Computed values

Task: estimate the an optimally tuned hybrid (PBE-based) result for Sr8Hf3Ge5O24 (space group Pm-3m, cubic).
Answer: tuned SR EXX fraction 26.7 % and Wannier spread Ω of the orbital used for tuning 1.09 Å²

Q: What does an optimally tuned hybrid (PBE-based) give for BaTeI (space group Immm)?
A: The tuned SR EXX fraction is 36.3 % and the Wannier spread Ω of the orbital used for tuning is 3.19 Å².